Crystal & System & Method & Result \\
\hline
B2 AlNi & - & WC & N(E) within ~0.2 eV of EF 0.425 states/eV per atom; ⟨vF⟩ 7.246 10⁵ m/s \\
VTe2 & sheet, +3% biaxial strain in its plane & HSE06 & largest atomic spin magnetic moment 1.756 Bohr magnetons \\